DFT results

orthorhombic HfBa₂Se₄ in Cmce was studied in r2SCAN+rVV10, where its shear modulus equals 21 GPa and its Young's modulus equals 55 GPa.
Within DFT-r2SCAN, rhombohedral TcIn₂₂Sc₈MgS₄₈ in R3 is found to have a shear modulus of 29 GPa and a Young's modulus of 79 GPa.
Within DFT-r2SCAN, ZrTaSi3S in Cmcm is found to have a shear modulus of 89 GPa and a Young's modulus of 223 GPa.
Within DFT-r2SCAN, rhombohedral TcIn₂₃Sc₇MgS₄₈ in R3 is found to have a shear modulus of 29 GPa and a Young's modulus of 79 GPa.
Within DFT-r2SCAN, AlF3 in P1 is found to have a shear modulus of 59 GPa and a Young's modulus of 125 GPa.
Lu5Pd2Au in P4/ncc was studied in DFT-r2SCAN, where its shear modulus equals 18 GPa and its Young's modulus equals 51 GPa.
Heusler SnTiFe₂ was studied in DFT-r2SCAN, where its shear modulus equals 74 GPa and its Young's modulus equals 188 GPa.
Within DFT-r2SCAN, monoclinic GaNiY₄Ca₂Ge₄ in P2₁/m is found to have a shear modulus of 48 GPa and a Young's modulus of 117 GPa.
SiC in Pnma was studied in DFT-r2SCAN, where its shear modulus equals 190 GPa and its Young's modulus equals 444 GPa. Experiment gives SiC (phase not stated) a Young's modulus of 400 GPa (fiber). Experiment gives SiC (α, P63mc) a shear modulus of 177 GPa (ceramic, sintered).
Within DFT-r2SCAN, tetragonal Ni₃GeSi₅ in P4/nmm is found to have a shear modulus of 58 GPa and a Young's modulus of 154 GPa.
tetragonal Mo₂W₂Ta in P4/nmm was studied in DFT-r2SCAN, where its shear modulus equals 136 GPa and its Young's modulus equals 351 GPa.
Within DFT-r2SCAN, orthorhombic Cu₂SrGeSe₄ in Ama2 is found to have a shear modulus of 25 GPa and a Young's modulus of 64 GPa.
Ag15Pt2Ir15S32 in P2/m was studied in DFT-r2SCAN, where its shear modulus equals 30 GPa and its Young's modulus equals 82 GPa.
Within DFT-r2SCAN, cubic Au₁₂YLi₃ in Im3̄m is found to have a shear modulus of 11 GPa and a Young's modulus of 33 GPa.
Within DFT-r2SCAN, orthorhombic ordered InAs₀.₆P₀.₄ in Cmc2₁ is found to have a shear modulus of 31 GPa and a Young's modulus of 79 GPa.
orthorhombic TiCa₇N₆ in Ibam was studied in DFT-r2SCAN, where its shear modulus equals 49 GPa and its Young's modulus equals 125 GPa.
Within DFT-r2SCAN, Sr₅As₃O₁₂Cl apatite is found to have a shear modulus of 34 GPa and a Young's modulus of 87 GPa.
Within r2SCAN+rVV10, matlockite-type bismuth oxide iodide is found to have a shear modulus of 22 GPa and a Young's modulus of 56 GPa.
Within r2SCAN+rVV10, rhombohedral LaCs₂Sb₄O₁₂Cl in R3̄ is found to have a shear modulus of 25 GPa and a Young's modulus of 62 GPa.
monoclinic Nb₂Na₄SbAsO₁₂ in C2 was studied in DFT-r2SCAN, where its shear modulus equals 69 GPa and its Young's modulus equals 174 GPa.
rhombohedral NbCuO₃ in R3c was studied in r2SCAN+U, where its shear modulus equals 42 GPa and its Young's modulus equals 115 GPa.
Within DFT-r2SCAN, tetragonal Pd₈Fe in I4/mmm is found to have a shear modulus of 65 GPa and a Young's modulus of 175 GPa.
Within r2SCAN+rVV10, LiAl2O2N in Pmc21 is found to have a shear modulus of 77 GPa and a Young's modulus of 193 GPa.
Mn35Sb2O40 in P-1 was studied in r2SCAN+U, where its shear modulus equals 56 GPa and its Young's modulus equals 147 GPa.
rhombohedral Fe₁₅CdMgGe₇O₃₂ in R3m was studied in r2SCAN+U, where its shear modulus equals 66 GPa and its Young's modulus equals 176 GPa.
triclinic Ti₃GaO₈ in P1̄ was studied in r2SCAN+U, where its shear modulus equals 85 GPa and its Young's modulus equals 224 GPa.
Within r2SCAN+rVV10, KZr2Se3S in Cmcm is found to have a shear modulus of 12 GPa and a Young's modulus of 31 GPa.
ThAg2In in Fm-3m was studied in DFT-r2SCAN, where its shear modulus equals 24 GPa and its Young's modulus equals 67 GPa.
ScHf5N4 in C2/m was studied in DFT-r2SCAN, where its shear modulus equals 119 GPa and its Young's modulus equals 298 GPa.
orthorhombic SnScBiO₆ in Pnc2 was studied in r2SCAN+rVV10, where its shear modulus equals 75 GPa and its Young's modulus equals 195 GPa.
Within DFT-r2SCAN, monoclinic AlPt₆Co₃Nb₂₀ in P2/m is found to have a shear modulus of 93 GPa and a Young's modulus of 244 GPa.
triclinic Al₃Mg₅CaK₃P₈ in P1 was studied in DFT-r2SCAN, where its shear modulus equals 34 GPa and its Young's modulus equals 84 GPa.